First-principles data

| crystal | system | method | remark | maximum zone-center phonon frequency (no LO-TO splitting) [1/cm] |
|---|---|---|---|---|
| BiSbSe3 | nanosheet, biaxial in-plane strain ε = +4% | PBEsol | without LO-TO splitting | 178 |